First-principles data

Task: estimate the r2SCAN result for the LiCaPbInSe4 (0 0 1) surface in Imma.
Answer: E_surf 0.36 J/m^2

Q: What does r²SCAN+rVV10 give for the Tl2SiTe4 (1 0 0) surface in P21/c?
A: The E_surf is 0.18 J/m^2.